{"compound": "orthorhombic Co2 Mn3 Ni2 Pt1", "space_group": "Fmm2", "method": "HSE", "net magnetization [μB per atom]": 0.00}
{"compound": "cubic Al3 Np1", "space_group": "Pm-3m", "system": "+4.5% uniaxial strain along [110]", "method": "LDA+SOC", "remark": "not the ground state", "net magnetization [μB per atom]": 0.81}
{"compound": "tetragonal B2 Fe1 W2", "space_group": "P4/mbm", "method": "TPSS", "net magnetization [μB per atom]": 0.35}
{"compound": "MnFe3N4", "space_group": "P-43m", "method": "AM05", "net magnetization [μB per atom]": 0.04}
{"compound": "monoclinic Nd1 O1 Si1", "space_group": "C2/m", "method": "HISS", "remark": "not the ground state", "net magnetization [μB per atom]": 0.00}
{"compound": "Hf2Ti2Cr3N7", "space_group": "R3m", "method": "r²SCAN", "remark": "doubtful", "net magnetization [μB per atom]": 0.44}
{"compound": "tetragonal C1 Fe2", "space_group": "I4/mcm", "method": "MS1", "net magnetization [μB per atom]": 1.34, "lab value": "C1 Fe2 (ε): saturation moment per atom = 1.15 μB"}
{"compound": "YCoF6", "space_group": "R-3", "method": "GGA-PBEsol", "net magnetization [μB per atom]": 0.50}
{"compound": "NpB12", "space_group": "Fm-3m", "method": "HSE", "net magnetization [μB per atom]": 0.24}
{"compound": "triclinic C12H11Cl3CoN6", "space_group": "P-1", "system": "at 1 GPa", "method": "OFR2", "net magnetization [μB per atom]": 0.09}
{"compound": "tetragonal Ce2 S2 Te1", "space_group": "I4/mmm", "method": "HSE", "net magnetization [μB per atom]": 0.40}
{"compound": "tetragonal Ge4 Mn2 Sc1", "space_group": "I4/mmm", "method": "r²SCAN", "net magnetization [μB per atom]": 0.99}
{"compound": "Sr2UCu2S5", "space_group": "C2/m", "system": "+2% uniaxial strain along [001]", "method": "GGA-PBEsol", "net magnetization [μB per atom]": 0.20}
{"compound": "tetragonal Co2 Fe1 Mn2 Pt1", "space_group": "P4mm", "method": "mBEEF", "net magnetization [μB per atom]": 2.31}
{"compound": "Fe5Co2Pt2Ni", "space_group": "P4mm", "system": "+2.4% biaxial strain in the (100) plane", "method": "GGA-PBEsol", "net magnetization [μB per atom]": 1.85}
{"compound": "cubic Co1 Pt1 Ti1 Zn1", "space_group": "F-43m", "system": "on the lattice of TiCoNiZn", "method": "HSE", "net magnetization [μB per atom]": 0.25}